First-principles data

| Formula | Symmetry | Case | Functional | Remark | Result |
|---|---|---|---|---|---|
| AlCu$_4$S$_5$ | I$\bar{4}$ | - | DFT (r2SCAN) | - | bulk modulus B$_0$ 89 GPa |
| AlGe$_2$ | Pmma | - | r²SCAN, from the Fermi surface | - | mean plasma frequency 4.02 eV |
| Bi$_3$Pb$_4$ | P6$_3$/m | (21$\bar{3}$1) surface | r²SCAN+rVV10 | - | WF 3.92 eV |
| TiHf$_2$ScN$_4$ | Cmmm | - | DFT (PBEsol) | - | V/N 10.8 Å³/atom |
| La$_2$LiO$_3$ | Immm | - | DFT (r2SCAN) | - | V/N 14.4 Å³/atom |
| RhOs$_3$SrB$_4$ | Pc | gap: HSE06, wavelength: 365, period: 100, width: 30, height: 150 | r²SCAN, with independent particles | - | film refractive index at 365 nm 3.24; film k at 365 nm 2.44 |
| Sc$_5$As$_4$Se | I4/m | - | DFT (r2SCAN) | - | mass per unit volume 4.89 g/cm³; formation energy with respect to competing phases -1 meV atom⁻¹; cohesive energy (E$_{coh}$) 5.10 eV atom⁻¹; D(E$_F$) 0.21 per eV per atom |
| HgBa$_2$S$_3$ | Pnma | temperature: 300 | hybrid DFT (HSE06) | - | c-axis lattice thermal conductivity at 300 K from the Boltzmann transport equation with HSE06 0.76 W m-1 K-1 |
| Mo$_3$Al$_2$O$_{12}$ | Ia$\bar{3}$d | - | DFT (r2SCAN) | - | formation enthalpy -2.38 eV atom⁻¹ |
| In2BrCl2 | P4/mmm | (110) surface | r²SCAN+rVV10 | perhaps lowered by a distortion | specific surface energy 0.08 J/m^2 |
| BeMgSe$_2$ | I$\bar{4}$2d | temperature: 300 | Boltzmann equation in PET-MAD, on a structure that the potential relaxed and DFT didn't | - | average phonon thermal conductivity at 300 K from Boltzmann transport with an ML potential 20.08 W m-1 K-1; κ$_L$ along the highest-κ$_L$ direction (BTE, MLIP, 300 K) 20.94 W m-1 K-1; lowest principal lattice thermal conductivity (LTC) at 300 K from a phonon BTE calculation with a machine learning potential (MLP) 18.34 W m-1 K-1; highest-to-lowest directional ratio of lattice thermal conductivity κ$_l$ at 300 K obtained by solving the BTE with a machine learning potential (MLP) 1.14; isotopically pure mean κ$_L$ at 300 K (MLIP, BTE) 22.16 W m-1 K-1; phonon ⟨Γ/ω⟩ at 300 K (MLIP, BTE) 0.55 % |
| WC-type RuB | - | (11$\bar{2}$2) surface | DFT (r2SCAN) | - | specific surface energy 2.89 J/m^2 |
| VLiO$_3$ | C2/c | (310) surface | DFT (r2SCAN) | perhaps lowered by a distortion | specific surface energy 0.71 J/m^2 |
| Ni$_4$YLaAs$_4$ | P4/mmm | - | DFT (r2SCAN) | - | bulk modulus B$_0$ 111 GPa |
| Ga$_{18}$CdP$_{18}$S | P1 | - | r²SCANh | - | calculated electronic band gap 2.27 eV |
| Be$_7$MgTe$_8$ | P2$_1$3 | - | r²SCAN+rVV10 | - | G-modulus 35 GPa; tensile modulus 88 GPa |
| CaGeSBr | P$\bar{3}$m1 | - | r²SCAN with spin-orbit coupling | - | E$_{inv}$ (r2SCAN, negative for inverted bands) 0.14 eV |
| Hg$_2$PoSe | P2/m | (100) surface | r²SCAN+rVV10 | - | specific surface energy 0.24 J/m^2 |
| CuBiO$_2$ | Pbca | (010) surface | r²SCAN+U | perhaps lowered by a distortion | specific surface energy 0.20 J/m^2 |
| MoNb$_4$Ti$_2$Hf | C2/m | (10$\bar{2}$) surface | DFT (r2SCAN) | - | specific surface energy 2.19 J/m^2 |
| TiBaF$_6$ | R$\bar{3}$m | - | DD-RSH-CAM with spin-orbit coupling | - | calculated DD-RSH-CAM direct–fundamental gap difference E$_g$,dir − E$_g$ 0.12 eV |
| TcMo$_4$SiB$_2$ | I4/mcm | - | DFT (r2SCAN) | - | mass per unit volume 8.91 g/cm³; formation energy with respect to competing phases 29 meV atom⁻¹; cohesive energy (E$_{coh}$) 6.13 eV atom⁻¹; D(E$_F$) 0.68 per eV per atom |
| NbCuO$_3$ | R3c | - | DD-RSH-CAM with spin-orbit coupling | - | calculated DD-RSH-CAM direct–fundamental gap difference E$_g$,dir − E$_g$ 0.02 eV |
| In$_4$MnZnO$_8$ | F$\bar{4}$3m | temperature: 300, grain: 50 | Boltzmann equation in r²SCAN+U | - | mean relative phonon linewidth at 300 K (BTE, r2SCAN+U) 1.50 %; wave-like tunneling fraction of the lattice thermal conductivity at 300 K from the Boltzmann transport equation with r2SCAN+U 2.65 % |